| Formula | System | Functional | Remark | Isotropic HFCC of gold-197 [MHz] | Dipolar part T of the ¹⁹⁷Au hyperfine coupling (A∥ = a_iso + 2T) [MHz] |
|---|---|---|---|---|---|
| diamond cubic Si | In–Au complex (In_{Si}–Au_{Si}), charge 0, spin 1, about C3v symmetry, nucleus: Au with 3 Si at 2.40 to 2.41 Å and 1 In at 2.75 Å, part of the defect and with the most spin | DD-PBE0 on HSE06 geometries | transition-metal guests' couplings missed their lab check; the ground state is unsure; the orbital term is left out, and may be large | -31.4 | -9.34 |
| m-ZrO2 | Au-for-Zr substitution (Au_{Zr}), charge -2, spin 1/2, about C1 symmetry, nucleus: Au with 4 O at 2.06 to 2.22 Å, part of the defect and with the most spin | r²SCAN on HSE06 geometries | transition-metal guests' couplings missed their lab check; the orbital term is left out, and may be large | -189 | -23.7 |